Computed values

Pd3V2S8, phosphorus atom occupying a sulfur lattice site (3-fold site) in a sheet, dopant: P, 3.12% by HSE06 hybrid DFT -> maximum local spin moment 0.477 Bohr magnetons
Au3Cu2, (001) thin film, ~13 Å thick ({111} of the parent tetragonal lattice), outermost Au replaced by Pd by HISS+SOC -> work function Φ 4.69 eV
SrCo2PAs(100) surface (I4mm), 3.8 Å slab by DFT (PBEsol) -> surface formation energy 1.32 J/m²
La6SbAs2Br6 (P-31m) by PET-MAD-S 1.6 (machine-learned potential) (remark: doubtful: it includes the strain energy of another functional's geometry) -> enthalpy of formation -2.08 eV atom⁻¹